Calculated properties

Crystal & Symmetry & Case & Theory & Remark & Conduction-band effective mass [mₑ] \\
\hline
Co3RhTe4Br4 & R3m & - & rVV10 & - & 0.78 \\
MgCd$_{2}$STe$_{2}$ & Cm & - & GGA-PBEsol & - & 0.12 \\
AlGeTe3 & P-31m & sheet, 2 layers & PBEsol+D3(BJ) & doubtful & 0.09 \\
Cs$_{3}$IrF$_{6}$ & C2/m & - & r2SCAN+rVV10+SOC & doubtful & 0.88 \\
HfO2 & Pbcn & - & r²SCAN & - & 1.00 \\
BaYNO & Pca2$_{1}$ & - & mBEEF & - & 0.44 \\
K$_{2}$RbTlCd$_{2}$Si$_{2}$S$_{8}$ & P222 & - & HSE & - & 0.48 \\
Ba2AuN & R3m & - & HISS & - & 0.35 \\